PBEsol ΔSCF on r2SCAN+rVV10 geometries run on uncovered (111) face of rhodium, surface Rh atom (bonded to 9 Rh, and to Br of the adsorbate; level with the adsorbate-free surface's top heavy atom; one of 4 alike) beside intact adsorbed TiBr4, surface concentration Γ = 1.01 nm⁻² (remark: its lab check passed, but had no case like this; partly dissociated, with a bond stretched by over 18%) finished: core-level Rh 3d5/2 binding energy (from the Fermi level, calibrated to one measured line) = 306.85 eV, core-level Rh 3d5/2 binding-energy shift (relative to the substrate's own line) = -0.37 eV